RuRhPt<sub>2</sub>Al<sub>4</sub> in P4mm, No. 99, neutral vacant Pt site (next to 8 Al, 5 Pt and 1 Ru), supercell of 32 atoms
functional: PBEsol
density of states N(E) averaged over approximately E<sub>F</sub> ± 0.4 eV: 0.314 states/eV per atom

BaAg<sub>2</sub>Zn<sub>2</sub> in I4/mmm, No. 139, Hg on the Zn site, 1 in every 10 substituted
functional: PBEsol
density of states N(E) averaged over approximately E<sub>F</sub> ± 0.4 eV: 0.488 states/eV per atom